Within DD-PBE0 on HSE06 geometries, zinc at the aluminum position complexed with an aluminum vacancy in corundum (alumina) (charge -2, spin 1, about C1 symmetry, nucleus: Al with 6 O at 1.83 to 1.99 Å, 1.92 Å from the atom with the most spin) is found to have a ²⁷Al quadrupolar coupling constant of 3.21 MHz and a Voronoi spin population of the atom of -0.007 electrons.